Task: estimate the DFT (LDA) result for the point defect Pb_Al (next to 6 Al and 6 Mn) in orthorhombic MnAl₂ in #63 (1 out of 24) (remark: not the ground state; doubtful: it includes the strain energy of another functional's geometry).
Answer: substitutional energy 2.5 eV

Q: What does r²SCAN+D4 give for a two-dimensional structure of rhombohedral AgSCO₃F₃ in #148 (1 layer thick)?
A: The electron affinity χ is 3.7 eV.

Q: What does DFT-HSE06 give for the (010) face of orthorhombic Cs₂PdBi₂ in #63 (7.6 Å thick layer)?
A: The electron affinity χ is 1.6 eV.

Q: What does DFT-PBEsol give for the (10-10) face of hexagonal Nb₂V₃Al in #194 (8.4 Å thick layer)?
A: The calculated Eg is 0.0 eV.

Q: What does DFT-PBEsol give for a sheet of VPtSe4 (remark: doubtful: the moment doesn't fit the electron count, so bands are partly filled on this k-mesh)?
A: The largest single-site spin moment (m_max) is 0.894 Bohr magnetons.

Task: estimate the DFT-PBEsol result for rhombohedral InAl₃BAs₅ in #160.
Answer: C44 33.20 GPa, VRH Poisson's ratio 0.286, empirical-model Hv 5.490 GPa, longitudinal sound speed in the polycrystalline material 5.263 km/s, S-wave velocity of the polycrystalline material 2.881 km/s and θD from the mean sound velocity 341.1 K

Task: estimate the DFT-PBEsol result for a slab model of the (101) surface of ScZrSe (film thickness ~10 Å, plane indexed on the ordered lattice).
Answer: density of electronic states g(E) within roughly 0.2 eV on either side of the Fermi level 1.010 states/eV per atom

Task: estimate the TM result for the point defect v_As⁰ (next to 6 Cu and 1 Mg) in trigonal MgCuAs in #156 (relative to the pure elements, supercell of 54 atoms) (remark: doubtful: it includes the strain energy of another functional's geometry).
Answer: formation energy 2.2 eV

Task: estimate the BEEF-vdW result for the (10-10) face of rhombohedral TiMoC₂ in #166 (4.4 Å thick layer) (remark: doubtful: it includes the strain energy of another functional's geometry).
Answer: specific surface energy 3.4 J/m²

Task: estimate the v2-sregTM result for monoclinic IrSnSe₄ in #12.
Answer: density of electronic states g(E) within roughly 0.2 eV on either side of the Fermi level 0.635 states/eV per atom

Q: What does PBEsol+DMFT give for the (110) surface of Ir4CoAl5 in P4/mmm (8.4 Å film)?
A: The max. long-lived d moment (PM state) is 0.308 Bohr magnetons, the largest equal-time local magnetic moment of any d shell is 1.404 Bohr magnetons and the effective mass enhancement is 1.202.

Task: estimate the DFT-PBEsol result for C substituting for O in cubic SrTiO3 in Pm-3m (1 in 24).
Answer: substitutional energy 8.9 eV

Q: What does DFT-HSE06 give for the point defect Be_Mn in cubic manganese aluminum in #221 (25% Be substitution)?
A: The density of electronic states g(E) within roughly 0.4 eV on either side of the Fermi level is 0.230 states/eV per atom, the spin polarization ratio near the Fermi energy is -37.10 %, the total spin magnetic moment of the cell is 10.02 Bohr magnetons and the largest single-site spin moment (m_max) is 3.690 Bohr magnetons.

Task: estimate the r²SCAN+D3(BJ)-ATM result for the point defect Sn_Sb in trigonal Sr₃Pd₄Bi₂Sb₂ in #164 (25% Sn substitution).
Answer: density of electronic states g(E) within roughly 0.4 eV on either side of the Fermi level 0.409 states/eV per atom

Task: estimate the r²SCAN+D3(BJ) result for a two-dimensional structure of tetragonal niobium tetrafluoride in #139 (N = 3 layers).
Answer: workfunction 5.2 eV

Task: estimate the DFT-HSE06 result for the point defect v_Ta⁰ in orthorhombic TaFeAs in #62 (relative to the pure elements, supercell of 24 atoms) (remark: doubtful: it includes the strain energy of another functional's geometry).
Answer: formation energy 1.7 eV

Q: What does DFT-HSE06 give for the (001) face of orthorhombic Sc₅Sb₄Se in #71 (10.1 Å thick layer)?
A: The calculated Eg is 0.0 eV.

Task: estimate the DFT-HSE06 result for monoclinic Ta₄Nb₂C₅ in #12.
Answer: density of electronic states g(E) within roughly 0.4 eV on either side of the Fermi level 0.288 states/eV per atom

Task: estimate the DFT-HSE06 result for the (10-10) face of hexagonal YScPd in #189 (12.2 Å thick layer).
Answer: calculated Eg 0.0 eV

Q: What does DFT-r2SCAN give for the point defect v_Al⁰ (site 2 of 2) in tetragonal Sc₅Al₃N₈ in #99 (calculated in a cell of 32 atoms)?
A: The mean outward displacement of first-shell atoms from the defect site is 0.160 Å and the maximum displacement of a host atom from its unrelaxed position is 0.253 Å.

Task: estimate the DFT-HSE06 result for triclinic MgGa in #2.
Answer: density of electronic states g(E) within roughly 0.4 eV on either side of the Fermi level 0.269 states/eV per atom

Task: estimate the DFT-PBEsol result for Pt substituting for Fe in Fe2Al3Si in Fd-3m (1 in 8).
Answer: density of electronic states g(E) within roughly 0.4 eV on either side of the Fermi level 0.568 states/eV per atom, spin polarization ratio near the Fermi energy -0.72 %, total spin magnetic moment of the cell 0.250 Bohr magnetons and largest single-site spin moment (m_max) 0.044 Bohr magnetons

Q: What does PET-OMat-S (machine-learned potential) give for the (110) face of tetragonal WCu₄Al₃ in #123 (3.9 Å thick layer)?
A: The specific surface energy is 1.3 J/m².

Q: What does rev-vdW-DF2 give for a two-dimensional structure of monoclinic Hf₂PtSe₃Te₃ in #8 (N = 2 layers) (remark: doubtful: the cells may differ in a second way, such as a distortion that only some of them made, so their differences needn't come from the stated change)?
A: The electron affinity χ is 4.6 eV.

Task: estimate the DFT-r2SCAN result for hexagonal magnesium nitride in #194.
Answer: unit-cell parameter a 3.458 Å and unit-cell parameter c 12.08 Å

Task: estimate the DFT-HSE06 result for the (10-11) face of rhombohedral Sr₂Ca₂Zn₃ in #166 (8.9 Å thick layer).
Answer: workfunction 2.8 eV

Q: What does BEEF-vdW give for monoclinic Mg₂CdS₂Te in #8?
A: The density of electronic states g(E) within roughly 0.4 eV on either side of the Fermi level is 0.095 states/eV per atom.

Task: estimate the DFT-r2SCAN result for the point defect Sn_V in monoclinic calcium metavanadate in #15 (1 out of 8).
Answer: total spin magnetic moment of the cell 1 Bohr magnetons and largest single-site spin moment (m_max) 0.807 Bohr magnetons

Q: What does DFT-r2SCAN give for tetragonal bismuth oxytelluride in #139 (remark: doubtful: the gap is so narrow that the bands may be crossed or inverted)?
A: The calculated Eg is 0.1 eV.

Task: estimate the r²SCAN+rVV10 result for Y2O2BrI in P4mm.
Answer: calculated width of the largest electronic gap close to EF 3.955 eV and calculated highest occupied to lowest unoccupied eigenvalue gap 3.955 eV

Task: estimate the DFT-r2SCAN result for orthorhombic TiIr₂Al₈ in #71.
Answer: unit-cell parameter a 3.928 Å, b 7.551 Å and unit-cell parameter c 11.37 Å

Task: estimate the DFT-r2SCAN result for the (110) face of cubic Ca₂AuGa in #225 (5.1 Å thick layer) (remark: doubtful).
Answer: density of electronic states g(E) within roughly 0.2 eV on either side of the Fermi level 0.653 states/eV per atom